rhombohedral perovskite cesium germanium triiodide / B3LYP (remark: it relaxed far from the starting structure) / computed E$_{g}$: 2.55 eV; vs measured: band gap 1.63 eV